Calculated properties

amorphous HfO2 surface with an OH density of 6.7 nm⁻², reaction O-H* + Hf(NMe2)4 → O-Hf(NMe2)3* + HNMe2 (Hf(NMe2)4 = tetrakis(dimethylamido)hafnium) at a full inhibitor layer of dichlorodimethylsilane (bound by SiMe2Cl2 + H* → SiC2H6Cl* + HCl; 3.3 per nm²), less one molecule per cell,, slab cell with a surface area of 1.19 nm²; optB88-vdW//r2SCAN+rVV10 (remark: not checked against measurements; one patch of a glass that a learned potential made; the top may be a constrained point on the way into the layer); energy of the transition state with respect to the separated reactants -0.46 eV; activation energy from the adsorbed state 0.53 eV; change in transition-state energy on inhibition, inhibited minus uninhibited, most favourable site on each surface 1.56 eV
bare Cu(110), reaction Ru(EtCp)2 → C14H17Ru* + H* (by C-H scission; Ru(EtCp)2 = bis(ethylcyclopentadienyl)ruthenium) at a full inhibitor layer of (dimethylamino)trimethylsilane (bound by SiMe3(NMe2) → SiC5H14N* + ½ H2; 1.9 per nm²), 1.08 nm² cell; rev-vdW-DF2//r2SCAN+rVV10 (remark: not checked against measurements); energy of the transition state with respect to the separated reactants 1.33 eV; activation energy from the adsorbed state 2.02 eV; change in transition-state energy on inhibition, inhibited minus uninhibited, most favourable site on each surface 1.27 eV; reaction energy to the adsorbed products, relative to the separated reactants 0.46 eV
pristine TiN(100), reaction Mo(CO)6 → Mo(CO)5* + CO* at a full inhibitor layer of octylphosphonic acid (bound by OctPO3H2 → PC8H18O3* + ½ H2; 5.0 per nm²), slab cell with a surface area of 1.78 nm²; optB88-vdW//r2SCAN+rVV10 (remark: not checked against measurements; a surface atom is drawn up, over an unknown barrier; from a constrained structure, not a true saddle); energy of the transition state with respect to the separated reactants 5.32 eV; activation energy from the adsorbed state 5.89 eV; change in transition-state energy on inhibition, inhibited minus uninhibited, most favourable site on each surface 6.14 eV
amorphous SiO2 surface with an OH density of 4.1 nm⁻², reaction O-H* + TiI4 → O-TiI3* + HI at a full inhibitor layer of (dimethylamino)trimethylsilane (bound by SiMe3(NMe2) + H* → SiC3H9* + C2H7N; 2.8 per nm²), less one molecule per cell,, slab cell with a surface area of 1.45 nm²; optB88-vdW//r2SCAN+rVV10 (remark: not checked against measurements; one patch of a glass that a learned potential made; the slab has a lower form); energy of the transition state with respect to the separated reactants 0.16 eV; activation energy from the adsorbed state 0.93 eV; change in transition-state energy on inhibition, inhibited minus uninhibited, most favourable site on each surface 0.67 eV; reaction energy to the adsorbed products, relative to the separated reactants -0.19 eV; overall energy change of reaction from isolated reactants to isolated products 0.01 eV
clean tungsten (110) surface, reaction MoCl5 → MoCl4* + Cl* at a full inhibitor layer of aniline (bound by aniline → C6H6N* + ½ H2; 2.7 per nm²), slab cell with a surface area of 1.48 nm²; r2SCAN+rVV10 (remark: not checked against measurements; from a constrained structure, not a true saddle; the inhibitors move aside, over an unknown barrier); energy of the transition state with respect to the separated reactants -3.55 eV; activation energy from the adsorbed state 0.08 eV; change in transition-state energy on inhibition, inhibited minus uninhibited, most favourable site on each surface 3.20 eV
clean ruthenium (0001) surface, reaction HfCl4 → HfCl3* + Cl* at a full inhibitor layer of p-toluidine (bound by toluidine → C7H8N* + ½ H2; 1.9 per nm²), less one molecule per cell,, slab cell with a surface area of 1.57 nm²; r2SCAN+rVV10 (remark: not checked against measurements); energy of the transition state with respect to the separated reactants -3.07 eV; activation energy from the adsorbed state 0.03 eV; change in transition-state energy on inhibition, inhibited minus uninhibited, most favourable site on each surface -0.25 eV; reaction energy to the adsorbed products, relative to the separated reactants -3.46 eV
Mo(110)-(2×1)-O (0.5 ML, threefold hollow sites), reaction HfCl4 → HfCl3* + Cl* at a full inhibitor layer of (dimethylamino)trimethylsilane (bound by SiMe3(NMe2) → SiC3H9* + C2H6N*; 1.1 per nm²), less one molecule per cell,, slab cell with a surface area of 1.82 nm²; r2SCAN+rVV10 (remark: not checked against measurements; from a constrained structure, not a true saddle); energy of the transition state with respect to the separated reactants -2.80 eV
hydroxylated hexagonal La2O3(0001), with 10.0 OH per nm², reaction [C4H9S]* + Ru(EtCp)2 → EtCp* + [C4H9S]Ru(EtCp) (Ru(EtCp)2 = bis(ethylcyclopentadienyl)ruthenium) at a full inhibitor layer of butanethiol (bound by BuSH + OH* → C4H9S* + H2O; 5.8 per nm²), less one molecule per cell,, 1.20 nm² cell; HSE06-D3(BJ)//r2SCAN+rVV10 (remark: not checked against measurements; from a constrained structure, not a true saddle; other bonds change too; the slab has a lower form; the surface has many forms, and lower ones may exist); energy of the transition state with respect to the separated reactants 5.60 eV; activation energy from the adsorbed state 6.40 eV
amorphous Si3N4, surface groups: 4.3 NH2/nm² + 4.3 NH/nm², reaction N-H* + Ru(EtCp)2 → N-Ru(EtCp)* + EtCpH (Ru(EtCp)2 = bis(ethylcyclopentadienyl)ruthenium) at a full inhibitor layer of phenol (bound by phenol → C6H5O* + H*; 1.7 per nm²), less one molecule per cell,, slab cell with a surface area of 1.16 nm²; ωB97M-V//r2SCAN+rVV10 (remark: not checked against measurements; an unconfirmed saddle; its edge-sharing tetrahedra may be unusually reactive; one patch of a glass that a learned potential made; the slab has a lower form); energy of the transition state with respect to the separated reactants 1.54 eV; activation energy from the adsorbed state 2.90 eV; change in transition-state energy on inhibition, inhibited minus uninhibited, most favourable site on each surface -0.44 eV
Si(100)-2×1:Cl, with a single Cl on every dimer atom, reaction Cl* + MoOCl4 → MoOCl5* (bound by one of its O in the place of that Cl), slab cell with a surface area of 1.18 nm²; HSE06-D3(BJ)//r2SCAN+rVV10 with a ωB97M-V cluster correction (remark: r2SCAN+rVV10 missed its lab check on barriers); energy of the transition state with respect to the separated reactants 0.78 eV
amorphous Al2O3 surface with an OH density of 7.2 nm⁻², reaction O-H* + GaCl3 → O-GaCl2* + HCl at a full inhibitor layer of aniline (bound by aniline + OH* → C6H6N* + H2O; 4.5 per nm²), less one molecule per cell,, slab cell with a surface area of 1.11 nm²; rev-vdW-DF2//r2SCAN+rVV10 (remark: not checked against measurements; one patch of a glass that a learned potential made; the slab has a lower form); energy of the transition state with respect to the separated reactants -0.13 eV; activation energy from the adsorbed state 0.89 eV; change in transition-state energy on inhibition, inhibited minus uninhibited, most favourable site on each surface 0.53 eV; reaction energy to the adsorbed products, relative to the separated reactants -0.53 eV; overall energy change of reaction from isolated reactants to isolated products -0.11 eV
OH-covered wurtzite CoO(0001) (5.7 bridging OH/nm²) as a model for the native oxide on Co, reaction O-H* + Ru(EtCp)2 → O-Ru(EtCp)* + EtCpH (Ru(EtCp)2 = bis(ethylcyclopentadienyl)ruthenium) at a full inhibitor layer of (dimethylamino)trimethylsilane (bound by SiMe3(NMe2) + H* → SiC3H9* + C2H7N; 2.8 per nm²), slab cell with a surface area of 1.40 nm²; rev-vdW-DF2//r2SCAN+rVV10 (remark: not checked against measurements; from a constrained structure, not a true saddle; this method nearly closes the oxide's gap); energy of the transition state with respect to the separated reactants 5.02 eV; activation energy from the adsorbed state 5.57 eV; change in transition-state energy on inhibition, inhibited minus uninhibited, most favourable site on each surface 3.98 eV
disordered RuO2/Ru(0001) with 3.8 OH nm⁻², a stand-in for ruthenium's native oxide, reaction AlMe3 → C3H8Al* + H* (by C-H scission; AlMe3 = trimethylaluminium), slab cell with a surface area of 1.57 nm²; rev-vdW-DF2//r2SCAN+rVV10 (remark: r2SCAN+rVV10 missed its lab check on barriers; a structure isn't fully relaxed; its electronic state is in doubt; one patch of a glass that a learned potential made; other bonds change too; the reference surface relaxed to a lower form); energy of the transition state with respect to the separated reactants -0.89 eV; largest step barrier relative to a minimum on the path 1.68 eV
Ge(100)-(2×1), with one H on each dimer atom, reaction Si2H6 → SiH2(SiH3)* + H*, 1.28 nm² cell; HSE06-D3(BJ)//r2SCAN+rVV10 with a ωB97M-V cluster correction (remark: r2SCAN+rVV10 missed its lab check on barriers); energy of the transition state with respect to the separated reactants 1.60 eV
hydroxylated monoclinic ZrO2(-111), with 4.5 bridging OH per nm², reaction O-H* + Zr(NMe2)4 → O-Zr(NMe2)3* + HNMe2 (Zr(NMe2)4 = tetrakis(dimethylamido)zirconium) at a full inhibitor layer of acetylacetone (enol) (bound by Hacac + OH* → C5H7O2* + H2O; 3.0 per nm²), 1.33 nm² cell; rev-vdW-DF2//r2SCAN+rVV10 (remark: not checked against measurements; the inhibitors move aside, over an unknown barrier); energy of the transition state with respect to the separated reactants 2.25 eV; activation energy from the adsorbed state 2.80 eV; change in transition-state energy on inhibition, inhibited minus uninhibited, most favourable site on each surface 4.25 eV; reaction energy to the adsorbed products, relative to the separated reactants 2.24 eV; overall energy change of reaction from isolated reactants to isolated products 1.18 eV
amorphous InGaZnO4 surface with an OH density of 6.9 nm⁻², reaction O-H* + Ru(tmm)(CO)3 → O-Ru(CO)3(tmm·H)* (Ru(tmm)(CO)3 = tricarbonyl(trimethylenemethane)ruthenium) at a full inhibitor layer of aniline (bound by aniline + OH* → C6H6N* + H2O; 4.3 per nm²), slab cell with a surface area of 1.16 nm²; r2SCAN+rVV10 (remark: not checked against measurements; from a constrained structure, not a true saddle; one patch of a glass that a learned potential made; the slab has a lower form); energy of the transition state with respect to the separated reactants 2.95 eV; activation energy from the adsorbed state 3.53 eV; change in transition-state energy on inhibition, inhibited minus uninhibited, most favourable site on each surface 2.66 eV
amorphous MoO3 with 4.1 OH per nm² (a model of molybdenum's native oxide), carrying the product of Mo(cht)(CO)3 → Mo(cht)(CO)2* + CO, reaction Mo(cht)(CO)2* + H2 → Mo(cht)(CO)(H2)* + CO, slab cell with a surface area of 1.46 nm²; r2SCAN+rVV10 (remark: not checked against measurements; from a constrained structure, not a true saddle; one patch of a glass that a learned potential made; the precursor's own reaction is doubtful); energy of the transition state with respect to the separated reactants 0.55 eV
native oxide of tungsten, modeled as amorphous WO3 with 4.1 OH per nm², reaction O-H* + HfCl4 → O-HfCl3* + HCl at a full inhibitor layer of trimethoxy(propyl)silane (bound by Si(nPr)(OMe)3 + H* → SiC5H13O2* + CH4O; 2.0 per nm²), less one molecule per cell,, slab cell with a surface area of 1.46 nm²; optB88-vdW//r2SCAN+rVV10 (remark: not checked against measurements; an unconfirmed saddle; one patch of a glass that a learned potential made); energy of the transition state with respect to the separated reactants -0.29 eV; activation energy from the adsorbed state 1.31 eV; change in transition-state energy on inhibition, inhibited minus uninhibited, most favourable site on each surface 0.50 eV